Computed values

According to SevenNet-0 (machine-learned potential), RbYSeTe [R3m] (remark: without LO-TO splitting) has a highest Γ-point phonon frequency of 169 cm-1.